First-principles data

With GGA-PBEsol, we obtain for a Pd2Pt8Rh(100) slab (C2/m) (d_slab = 6.8 Å) a work function of 5.12 eV. With r²SCAN+D3(BJ), we obtain for As substituting for Te in a sheet of MoSeTe (1 in 12) (remark: doubtful) a work function of 5.21 eV. With rVV10, we obtain for an atomically thin sheet of GeC (P2/m) (2-layer-thick film) a work function of 4.43 eV. Calculations on a Cd2Hg(001) slab (I4/mmm) (d_slab = 13.0 Å) with DFT-LDA yield a work function of 4.23 eV. With BEEF-vdW, we obtain for a SnCuAg2Te4(100) slab (I-42m) (d_slab = 12.2 Å) a work function of 4.92 eV. With GGA-PBEsol, we obtain for a Ga4CuAg(101) slab (P4/mmm) (d_slab = 3.4 Å) a work function of 4.39 eV. With HISS, we obtain for a slab model of the (010) surface of CN (t ≈ 11 Å, outermost C atoms replaced with Si) (remark: doubtful: this k-mesh is coarse for a metal) a work function of 5.64 eV. With HSE, we obtain for the (0001) surface of Pd (R-3m) (4.5 Å film) a work function of 5.19 eV. When Pd (fcc (A1), Fm-3m) is measured, the work function is 4.99 eV. Calculations on the (11-20) surface of VZrCN (R-3m) (6.2 Å film) with GGA-PBEsol yield a work function of 3.49 eV. Calculations on a Sn3YLa4(101) slab (I4/mcm) (d_slab = 5.6 Å) with r²SCAN yield a work function of 2.97 eV. With HISS+SOC, we obtain for a Ga2AuMgBa(100) slab (Imm2) (d_slab = 8.9 Å) a work function of 3.46 eV. Calculations on a Hf5ScC6(010) slab (C2/m) (d_slab = 14.7 Å) with HSE yield a work function of 3.86 eV.